HSE06 on r²SCAN geometries run on amorphous indium gallium zinc oxide with an atomic ratio of In:Ga:Zn = 5:1:6, O atom (bonded to 4 In; 2.92 Å from the defect) at an O vacancy (charge 0; the missing O was bonded to 3 In; nearest metals In at 1.5 Å, In at 2.2 Å, In at 2.6 Å, In at 3.5 Å and Zn at 3.5 Å) (remark: such values missed their lab check; a learned potential made the glass; includes a lasting rearrangement of the glass) finished: ¹⁷O quadrupolar coupling constant C_Q = 3.19 MHz
r2SCAN run on amorphous Ga2O3, O atom (bonded to 4 Ga; to 3 Ga without the defect; 2.85 Å from the defect) at interstitial H (charge -1; as a hydroxyl; nearest metals Ga at 2.4 Å, Ga at 2.5 Å, Ga at 2.7 Å, Ga at 2.7 Å and Ga at 2.8 Å) (remark: such values missed their lab check; a learned potential made the glass; metals trap two of the electrons) finished: ¹⁷O quadrupolar coupling constant C_Q = 3.89 MHz, EFG asymmetry parameter η = 0.44